Computed values

RPBE predicts that Mo self-diffusion along the Σ5 (310)[001] symmetric tilt grain boundary in bcc Mo (remark: the same calculation in r2SCAN missed its lab check) has a formation energy of a Mo vacancy, E_f^vac of 1.85 eV and a formation energy of the Mo self-interstitial atom (SIA) of 1.96 eV.

DFT-PBEsol predicts that Mo self-diffusion along the coincidence interface of Mo(001) with TiN(001) (matched at 8:9 surface cells, rotated by 45°, TiN strained by -0.7% and -0.7%) (remark: the same calculation in r2SCAN missed its lab check; an idealized interface) has a formation energy of a Mo vacancy, E_f^vac of 0.47 eV and a formation energy of the Mo self-interstitial atom (SIA) of 1.70 eV.

DFT-PBEsol gives Mo self-diffusion along the coincidence interface of Mo(110) with N-terminated WC-type TaN(0001) (periodic interface cell with 15:14 surface cells, 0.4° between the lattices, TaN strain 1.4% × -0.7%) (remark: the same calculation in r2SCAN missed its lab check; an idealized interface) a formation energy of a Mo vacancy, E_f^vac of 2.09 eV and a formation energy of the Mo self-interstitial atom (SIA) of 2.15 eV.